TiPdIn in P63/mmc / PBEsol / bulk modulus K: 139 GPa
HgSbP in Cm / rVV10 (remark: doubtful: it relaxed to a cell whose proportions differ from the given one's by over 8%) / bulk modulus K: 21 GPa
SnCdNa2Se4 in I-4 / PBEsol / bulk modulus K: 23 GPa
TiRbKF4Cl2 in Cm / PBE0 / bulk modulus K: 15 GPa
TiRhAl2 in P-6m2 / PBEsol / bulk modulus K: 138 GPa
Cu2TeCl6 in R-3 / rVV10 / bulk modulus K: 20 GPa
NiRhCoAl in Pmmm / PBEsol / bulk modulus K: 201 GPa
Pd2AuNi5 in Cmmm / PBEsol / bulk modulus K: 208 GPa